First-principles data

gaseous Ta(OMe)⁻, anion of: methoxotantalum / ωB97M-V//ωB97X-D3(BJ) / spin degeneracy of the electronic ground state 4
gaseous MoS, name: molybdenum monosulfide / ωB97M-V//ωB97X-D3(BJ) / spin degeneracy of the electronic ground state 5
gaseous WOCl2⁺, cation of: dichlorooxotungsten / ωB97M-V//ωB97X-D3(BJ) / spin degeneracy of the electronic ground state 2
gaseous SiMe2(SMe)⁺, cation of: (methanethiolato)dimethylsilicon / ωB97M-V//ωB97X-D3(BJ) / spin degeneracy of the electronic ground state 1
gaseous MoCl3(OiPr)⁻, anion of: trichloro(isopropoxo)molybdenum / ωB97M-V//ωB97X-D3(BJ) / spin degeneracy of the electronic ground state 4
gaseous PdI⁻, anion of: palladium monoiodide / ωB97M-V//ωB97X-D3(BJ) / spin degeneracy of the electronic ground state 1
gaseous Rh(CO)(PH3)⁻, anion of: carbonyl(phosphine)rhodium / ωB97M-V//ωB97X-D3(BJ) / spin degeneracy of the electronic ground state 1
gaseous MoH(CO)4, name: tetracarbonylhydridomolybdenum / ωB97M-V//ωB97X-D3(BJ) / spin degeneracy of the electronic ground state 2
gaseous RhOBr⁻, anion of: bromooxorhodium / ωB97M-V//ωB97X-D3(BJ) / spin degeneracy of the electronic ground state 4
gaseous NiCl2(NH3) / ωB97M-V//PBE0-D3(BJ) / ground-spin-state multiplicity 3
gaseous PtCl⁻, anion of: platinum monochloride / ωB97M-V//ωB97X-D3(BJ) / spin degeneracy of the electronic ground state 1
gaseous FeI2 / ωB97M-V//PBE0-D3(BJ) / ground-spin-state multiplicity 5